Simulation summary

At the r2SCAN level, O at the coincidence interface of Cu(111) with O-terminated α-quartz SiO2(0001) (one solute atom per 0.66 nm², matched at 4:1 surface cells, rotated by 0°, SiO2 strained by 2.8% and 2.8%) (remark: this method missed its lab check; an idealized interface, with no sites tried inside the SiO2; the conductor would break within itself first; the bare oxygen-rich face may have a lower form) shows a change in ideal work of separation per segregant atom, Rice-Wang thermodynamic model, segregant on the Cu fracture surface (negative if embrittling) of -1.25 eV and a ΔW_sep (solute on the Cu fracture surface) of -0.30 J m-2.
At the RPBE level, the Ta-doped Σ3 (111)[1-10] coherent twin grain boundary of fcc Cu (with 1.51 solute atoms per square nanometre) (remark: the same calculation in r2SCAN missed its lab check; the solute's site lies off the boundary plane) shows a ΔE_seg of the lowest-energy segregation site vs. the most stable bulk Cu site (negative = favourable) of -0.02 eV.